{"compound": "rutile SnO2", "space_group": "P42/mnm", "system": "Al on Sn's site next to Nb on Sn's site, charge +1, spin 1/2, about Cs symmetry, nucleus: O with 1 Al at 2.03 Å and 2 Sn at 2.22 to 2.25 Å, with the most spin", "method": "PBEsol on HSE06 geometries", "isotropic ¹⁷O hyperfine coupling a [MHz]": -18.4, "axial ¹⁷O hyperfine coupling b (A∥ = a + 2b) [MHz]": -66.7, "quadrupole coupling eQVzz/h of ¹⁷O [MHz]": -3.31, "net spin on the atom (in its Voronoi cell) [electrons]": 0.465}
{"compound": "monoclinic O₂Zr", "space_group": "P2₁/c", "system": "Ge(Zr)–Nb(Zr) complex, charge 0, spin 1/2, about C1 symmetry, nucleus: O with 3 Zr at 2.10 to 2.22 Å, 2.42 Å from the atom with the most spin", "method": "PBEsol on HSE06 geometries", "remark": "this charge is never the stable one", "isotropic ¹⁷O hyperfine coupling a [MHz]": -31.2, "axial ¹⁷O hyperfine coupling b (A∥ = a + 2b) [MHz]": -8.43, "quadrupole coupling eQVzz/h of ¹⁷O [MHz]": -1.10, "net spin on the atom (in its Voronoi cell) [electrons]": 0.066}
{"compound": "corundum (Al₂O₃)", "system": "Os(Al) center, charge -2, spin 1/2, about C1 symmetry, nucleus: O with 3 Al at 1.74 to 1.89 Å and 1 Os at 2.39 Å, 2.39 Å from the atom with the most spin", "method": "PBEsol on HSE06 geometries", "remark": "this charge is never the stable one", "isotropic ¹⁷O hyperfine coupling a [MHz]": -152, "axial ¹⁷O hyperfine coupling b (A∥ = a + 2b) [MHz]": -20.0, "quadrupole coupling eQVzz/h of ¹⁷O [MHz]": 1.55, "net spin on the atom (in its Voronoi cell) [electrons]": 0.144}
{"compound": "baddeleyite-type HfO₂", "system": "Br(O) center, charge +2, spin 1/2, on the O site with 3 Hf at a mean 2.08 Å, about C1 symmetry, nucleus: O with 3 Hf at 2.08 to 2.14 Å, 5.29 Å from the atom with the most spin", "method": "r²SCAN on HSE06 geometries", "remark": "this charge is never the stable one; in a test radical the isotropic part was over 25% off the all-electron value", "isotropic ¹⁷O hyperfine coupling a [MHz]": -6.84, "axial ¹⁷O hyperfine coupling b (A∥ = a + 2b) [MHz]": -4.45}
{"compound": "rutile GeO₂", "system": "Al(Ge)–Vac(O) complex, charge 0, spin 1/2, about C2v symmetry, nucleus: O with 3 Ge at 1.87 to 1.93 Å, 1.87 Å from the atom with the most spin", "method": "PBEsol on HSE06 geometries", "remark": "this charge is never the stable one", "isotropic ¹⁷O hyperfine coupling a [MHz]": -150, "axial ¹⁷O hyperfine coupling b (A∥ = a + 2b) [MHz]": -14.8, "quadrupole coupling eQVzz/h of ¹⁷O [MHz]": 8.83, "net spin on the atom (in its Voronoi cell) [electrons]": 0.105}
{"compound": "bixbyite In₂O₃", "system": "Se(O) center, charge +1, spin 1/2, about C1 symmetry, nucleus: O with 4 In at 2.13 to 2.27 Å, 3.19 Å from the atom with the most spin", "method": "PBEsol on HSE06 geometries", "remark": "this charge is never the stable one", "isotropic ¹⁷O hyperfine coupling a [MHz]": -21.8, "axial ¹⁷O hyperfine coupling b (A∥ = a + 2b) [MHz]": -9.90, "quadrupole coupling eQVzz/h of ¹⁷O [MHz]": -2.11, "net spin on the atom (in its Voronoi cell) [electrons]": 0.065}
{"compound": "ordered Hf₀.₅Zr₀.₅O₂", "space_group": "Pc", "system": "Si(Hf)–Sr(Hf) complex, polar orthorhombic phase, Hf and Zr in alternate (001) planes, charge -1, spin 1/2, about C1 symmetry, nucleus: O with 1 Si at 1.68 Å, 1 Zr at 2.25 Å and 1 Sr at 2.62 Å, 2.07 Å from the atom with the most spin", "method": "PBEsol on HSE06 geometries", "remark": "this charge is never the stable one", "isotropic ¹⁷O hyperfine coupling a [MHz]": -66.6, "axial ¹⁷O hyperfine coupling b (A∥ = a + 2b) [MHz]": -55.1, "quadrupole coupling eQVzz/h of ¹⁷O [MHz]": 6.22, "net spin on the atom (in its Voronoi cell) [electrons]": 0.346}
{"compound": "monoclinic Ga₂O₃", "system": "Au(Ga) center, charge +1, spin 1/2, on the Ga site with 6 O at a mean 2.00 Å, about C1 symmetry, nucleus: O with 2 Ga at 1.84 to 1.93 Å and 1 Au at 2.18 Å, 2.18 Å from the atom with the most spin", "method": "HSE", "isotropic ¹⁷O hyperfine coupling a [MHz]": -91.4, "axial ¹⁷O hyperfine coupling b (A∥ = a + 2b) [MHz]": -47.7, "quadrupole coupling eQVzz/h of ¹⁷O [MHz]": 6.58, "field-gradient asymmetry η": 0.50, "net spin on the atom (in its Voronoi cell) [electrons]": 0.286, "net s spin on the atom (in its PAW sphere) [electrons]": 0.013}
{"compound": "zircon-type HfO₄Si", "system": "Cu(Hf) center, charge +1, spin 2, about C1 symmetry, nucleus: O with 1 Si at 1.62 Å, 1 Cu at 2.06 Å and 1 Hf at 2.17 Å, 2.06 Å from the atom with the most spin", "method": "DD-PBE0 on HSE06 geometries", "remark": "a lower, rearranged state exists", "isotropic ¹⁷O hyperfine coupling a [MHz]": -12.7, "axial ¹⁷O hyperfine coupling b (A∥ = a + 2b) [MHz]": -7.50, "quadrupole coupling eQVzz/h of ¹⁷O [MHz]": 5.04, "net spin on the atom (in its Voronoi cell) [electrons]": 0.169}
{"compound": "MgO", "space_group": "Fm-3m", "system": "Al on Mg's site next to Ti on Mg's site, charge 0, spin 3/2, about C2v symmetry, nucleus: O with 5 Mg at 2.00 to 2.10 Å and 1 Ti at 2.23 Å, 2.23 Å from the atom with the most spin, mean of 2 alike, the lower in isotropic coupling's size of 2 such", "method": "PBEsol on HSE06 geometries", "remark": "not a gapped ground state in this method", "isotropic ¹⁷O hyperfine coupling a [MHz]": -5.45, "axial ¹⁷O hyperfine coupling b (A∥ = a + 2b) [MHz]": 1.22, "quadrupole coupling eQVzz/h of ¹⁷O [MHz]": -0.05, "net spin on the atom (in its Voronoi cell) [electrons]": 0.065}
{"compound": "B4 OZn", "system": "S(O)–S(O) complex, charge +1, spin 1/2, about Cs symmetry, nucleus: O with 4 Zn at 1.93 to 1.99 Å, 3.36 Å from the atom with the most spin, mean of 4 alike", "method": "PBEsol on HSE06 geometries", "remark": "this charge is never the stable one", "isotropic ¹⁷O hyperfine coupling a [MHz]": -0.64, "axial ¹⁷O hyperfine coupling b (A∥ = a + 2b) [MHz]": -2.62, "quadrupole coupling eQVzz/h of ¹⁷O [MHz]": -0.65, "net spin on the atom (in its Voronoi cell) [electrons]": 0.015}
{"compound": "alpha-quartz O₂Si", "system": "S(O)–Vac(O) complex, charge +1, spin 1/2, about C1 symmetry, nucleus: O with 2 Si at 1.61 Å, 4.64 Å from the atom with the most spin", "method": "HSE", "remark": "this charge is never the stable one", "isotropic ¹⁷O hyperfine coupling a [MHz]": -13.2, "axial ¹⁷O hyperfine coupling b (A∥ = a + 2b) [MHz]": -1.29, "quadrupole coupling eQVzz/h of ¹⁷O [MHz]": -5.40, "field-gradient asymmetry η": 0.16, "net spin on the atom (in its Voronoi cell) [electrons]": 0.010, "net s spin on the atom (in its PAW sphere) [electrons]": 0.001}
{"compound": "rutile (O₂Ti)", "system": "F(O)–F(O) complex, charge 0, spin 1, about C2 symmetry, nucleus: O with 3 Ti at 1.86 to 2.03 Å, 2.03 Å from the atom with the most spin, mean of 2 alike", "method": "HSE", "isotropic ¹⁷O hyperfine coupling a [MHz]": 2.82, "axial ¹⁷O hyperfine coupling b (A∥ = a + 2b) [MHz]": -1.23, "net spin on the atom (in its Voronoi cell) [electrons]": 0.015, "net s spin on the atom (in its PAW sphere) [electrons]": -0.001, "net p spin on the atom (in its PAW sphere) [electrons]": -0.007}
{"compound": "GaInO₄Zn", "space_group": "P2/m", "system": "Mg(Zn)–W(In) complex, Ga and Zn ordered in rows, charge +2, spin 1/2, on the In site with 6 O at a mean 2.19 Å, about C1 symmetry, nucleus: O with 1 W at 2.01 Å, 1 Zn at 2.06 Å and 2 In at 2.22 to 2.24 Å, 2.01 Å from the atom with the most spin, the lower in isotropic coupling's size of 2 such", "method": "HSE", "remark": "sensitive to the k-mesh", "isotropic ¹⁷O hyperfine coupling a [MHz]": -3.39, "axial ¹⁷O hyperfine coupling b (A∥ = a + 2b) [MHz]": -5.16, "quadrupole coupling eQVzz/h of ¹⁷O [MHz]": -0.99, "field-gradient asymmetry η": 0.60, "net spin on the atom (in its Voronoi cell) [electrons]": 0.042, "net p spin on the atom (in its PAW sphere) [electrons]": 0.011}